{"compound": "zinc blende AlN doped with Zr on 18.8% of cation sites, charge-compensated by cation vacancies on 6.25% of cation sites", "system": "stress-free, one quasi-random Al36Zr9N48 cell", "method": "r2SCAN+rVV10", "mean atomic charge of Al from Bader analysis [e]": 2.49, "mean atomic charge of Zr from Bader analysis [e]": 2.30, "mean atomic charge of N from Bader analysis [e]": -2.30}